DFT results

RuInSn2 (Cmcm), 99Ru Mössbauer spectrum by DFT-r2SCAN → isomeric shift of ruthenium referred to Ru metal -0.61 mm/s, Ru quadrupole coupling constant -0.24 mm/s, EFG tensor eigenvalue Vzz for Ru -3.08 ×10²¹ V/m², quadrupole asymmetry parameter for ruthenium 0.46